Simulation summary

- NiNbTa [Ima2]: DFT-r2SCAN colour CIELAB (L*) 81, colour CIELAB (a*) 0.00, colour CIELAB (b*) 6, colour CIELAB (C*) 6